Simulation summary

Within PBE+D3(BJ), AsP<sub>2</sub> in P2<sub>1</sub>/m is found to have a mean distance from the As site to its 8 nearest neighbours of 2.799 Å.